Q: What does HSE06 hybrid DFT give for the (11-20) surface of SrNiAl2 (space group R3m) (10.5 Å film)?
A: The calculated E_g is 0.00 eV.

Q: What does r2SCAN meta-GGA give for substitutional Zn on the In site (6-fold site) in indium bismuth sulfide In3Bi3S8 (space group R-3m, #166) (1 in 6)?
A: The mean density of states in a window of roughly ±0.4 eV centred on E_F is 0.203 states/eV per atom.